DFT results

Q: What does HSE06 on r²SCAN+rVV10 geometries give for 2H-MoS2:Ti (P63/mmc, 12.5% Mo-site substitution, [Ti] = 2.3×10²¹ cm⁻³) (bulk layered crystal, periodic array of neutral dopants, at the undoped r2SCAN+rVV10 lattice, no spin-orbit coupling) (remark: not checked against measurements)?
A: The computed EC − EV of the undoped host is 1.489 eV.

Task: estimate the rev-vdW-DF2 result for an ordered monolayer of the carboxylic acid C7H5F9O2 (R-COOH → RCOO* + ½ H2, R = 1H,1H,2H,2H-perfluorohexyl) on bare Cu(100) (2.25 molecules per nm², 1 per cell).
Answer: count of tail torsion angles in the gauche state 0 per cell, mean number of adsorbate–substrate bonds 3 per molecule and average O(molecule)–Cu(surface) bond distance 2.07 Å

Q: What does r²SCAN give for mode I cleavage on (111) in PbSe (lead selenide) [Fm-3m] (remark: this method missed its lab check; may depend on the slab's thickness; leaves out plastic flow and lattice trapping)?
A: The lowest mode-I Griffith critical stress intensity KG among all crack-front directions is 0.235 MPa m^0.5 and the mode I critical stress intensity factor from the Griffith criterion, maximized over crack-front directions is 0.237 MPa m^0.5.

Q: What does RPBE give for a 3-atom Re cluster on bare distorted cubic TaN(100) (lowest form found, unreacted with the surface) (remark: the same calculation in r2SCAN+rVV10 missed its lab check; rests on an intact structure that is metastable against reacting with the surface; a soft, vacancy-free slab, unlike the real crystal)?
A: The per-atom dissociation energy of the supported cluster into isolated adatoms is 1.01 eV, the dissociation energy for loss of one atom as an isolated adatom is 1.66 eV, the energy per atom relative to the bulk metal is 2.52 eV and the Eb/n relative to isolated gas-phase atoms (positive = bound) is 4.52 eV.